Calculated properties

We ran SCAN on Ru2Pd3Si10 in I4/mmm and found that its DOS within ~0.4 eV of EF is 0.295 states/eV per atom.
We ran optB88-vdW on CuI in P4/nmm (+2% uniaxial strain along [110]) and found that its theoretical min. direct gap is 1.436 eV. In experiments on unstrained CuI (sphalerite, F-43m), the band gap is 3.06 eV (298 K).
We ran optB88-vdW on TiN and found that its B0 is 288 GPa. As measured, TiN (Fm-3m) has a bulk modulus of 292 GPa.
When zinc blende ZnO ([001]–[110] shear strain: +1.8%) is calculated with DFT-PBEsol, the average nearest-neighbor distance is 1.970 Å, the min. Zn–1NN distance is 1.970 Å and the distance from zinc to the furthest atom in its first coordination sphere is 1.971 Å.